DFT results

We ran HSE06 on thortveitite-type Y2Si2O7 and found that its N_v*K* (electrons, HSE06) is 1, its HSE06 electron effective mass along the lightest direction is 0.51 m_0, its effective mass m* of electrons along the axis of largest mass from the HSE06 hybrid functional is 0.59 m_0, its min[E_CB2(k) − E_CB1(k)] for k near the CBM (HSE06) is 0.97 eV, its assured electron Fermi-surface complexity factor N_v*K* at the HSE06 level is 1 and its assured DOS mass m_d* for electrons from HSE06 is 0.54 m_0.

When ZnInAsTe [Pmn2_1] is calculated with HSE06, the ΔH_f is -0.47 eV/atom.

When Ti3Ge [I-4] is calculated with r²SCAN, the elongation of the equilibrium crystal shape is 1.02, the flatness of the equilibrium crystal shape is 1, the Wulff area fraction of the main facet family is 20 %, the Wulff-shape surface energy Σγ_hkl A_hkl/ΣA_hkl is 1.90 J m⁻², the formation energy of a 5 nm nanoparticle is -0.242 eV/atom and the sphericity (Wulff construction) is 0.97.

We ran r2SCAN+rVV10, against HSE06's band edges on interstitial Cd in AgCd2AlTe4 [I-42m] and found that its donor ionization energy is 0.54 eV and its min(E_T − E_V, E_C − E_T) for the deepest defect level is 0.81 eV.

We ran r²SCAN on Ag26CrF27 [Fm-3m] (remark: the magnetic order is undecided) and found that its net magnetic moment μ is 0.06 μB/atom.

We ran r2SCANh on Ca15SnGe16O48 [Cm] and found that its ΔH_f is -2.40 eV/atom.

When a Se substitutional on As in In4As3P [Pmm2] is calculated with a hydrogen-like model (on r2SCAN+rVV10's band mass) (remark: a hydrogen-like estimate), the HSE06 donor charge transition level below the conduction band minimum is 0.00 eV and the deepest defect level from the nearest band edge (HSE06) is 0.00 eV.

When Rb3SmP2S8 [P2_1] is calculated with r2SCAN+rVV10, the average volume per atom is 26.5 Å³/atom.

When half-Heusler TiPtSn [F-43m] is calculated with r²SCAN, the CBM effective mass is 0.82 m_0.

When SrPb3S4 [R-3m] is calculated with r2SCAN+rVV10, the density ρ is 6.54 g/cc, the formation energy with respect to competing phases is 14 meV/atom and the cohesive energy per atom is 4.06 eV/atom.

We ran r²SCAN on ScW2 [Fd-3m] and found that its ΔH_f is 0.09 eV/atom.

We ran HSE06 on hexagonal GaN and found that its calculated lowest direct bandgap is 3.25 eV and its calculated energy gap including spin-orbit interaction is 3.24 eV. Measurements on it find a band gap of 3.4 eV (bulk) and a band gap of 3.39 eV (2H, 300 K).

When YSc2Te [Cmcm] is calculated with r²SCAN, the elongation of the equilibrium crystal shape is 1, the flatness of the equilibrium crystal shape is 1.011, the Wulff area fraction of the main facet family is 44 %, the Wulff-shape surface energy Σγ_hkl A_hkl/ΣA_hkl is 0.98 J m⁻², the formation energy of a 5 nm nanoparticle is -0.534 eV/atom and the sphericity (Wulff construction) is 0.95.

When LiGdTe2 [P3m1] is calculated with r²SCAN (remark: the magnetic order is undecided), the net magnetic moment μ is 1.75 μB/atom.

We ran r²SCAN on Ti3In [P2_1/m] and found that its density ρ is 5.86 g/cc, its cohesive energy per atom is 4.30 eV/atom and its total DOS at the Fermi energy is 0.589 per eV per atom.

We ran r2SCAN+rVV10 on CsTl2NbS4 [I-42m] and found that its ΔH_f is -1.00 eV/atom.

When SrCa7Zr12O32 [Cm] is calculated with r²SCAN, the average volume per atom is 14.4 Å³/atom.

We ran HSE06 on GaAl2As3 [Cc] and found that its calculated lowest direct bandgap is 2.35 eV.

We ran r²SCAN on the PbTi2O6 (0 0 1) surface [C2/m] and found that its surface energy is 1.03 J m⁻².

When Dy3ZrN4 [Cmmm] is calculated with r2SCAN+rVV10, the ΔH_f is -2.09 eV/atom.

When InAsSe [Pnma] is calculated with HSE06 with spin-orbit coupling, the minimum direct gap minus fundamental gap from HSE06 with spin-orbit coupling is 0.02 eV and the HSE06 band gap reduction due to spin-orbit coupling is 0.01 eV.

When LiTa6O15 [Pmc2_1] is calculated with r²SCAN, the average volume per atom is 13.3 Å³/atom.

When the Sr4InO5 (1 0 0) surface [I4] is calculated with r²SCAN, the surface energy is 0.57 J m⁻².

When Ca2MnO4 [I41/acd] is calculated with r²SCAN, the average volume per atom is 11.5 Å³/atom.

We ran r²SCAN on Ba2In2Sb3 [C2/m] and found that its incompressibility is 31 GPa.

We ran r²SCAN on ErZr3Ir2 [Pmc2_1] and found that its density ρ is 10.81 g/cc, its formation energy with respect to competing phases is 13 meV/atom and its total DOS at the Fermi energy is 0.82 per eV per atom.

When Ba2Sc2O5 [Ima2] is calculated with r2SCAN+rVV10, the average volume per atom is 16.1 Å³/atom.

We ran r²SCAN on a neutral Fe vacancy defect in Mg2FeIr5B2 [P4/mbm] and found that its vacancy-induced change in total magnetic moment is 4.59 μ_B.

When Hf3BSe3 [P2_1/m] is calculated with r²SCAN, the ΔH_f is -1.34 eV/atom.

When Mo on Ge's site in Zn2GeSiN4 [P21] is calculated with the study of a defect in HSE06 (with r2SCAN's lattice and size correction), the HSE06 donor charge transition level below the conduction band minimum is 1.44 eV and the deepest defect level from the nearest band edge (HSE06) is 1.77 eV.

We ran r²SCAN on Sc5Ge4 [Pnma] and found that its elongation of the equilibrium crystal shape is 1.02, its flatness of the equilibrium crystal shape is 1, its Wulff area fraction of the main facet family is 24 %, its Wulff-shape surface energy Σγ_hkl A_hkl/ΣA_hkl is 1.328 J m⁻², its formation energy of a 5 nm nanoparticle is -0.722 eV/atom and its sphericity (Wulff construction) is 0.96.

When Ba3W2O9 [R-3c] is calculated with r²SCAN, the energy of the self-trapped electron level below the conduction band edge is 1.97 eV and the self-trapping energy of the electron polaron is 0.74 eV.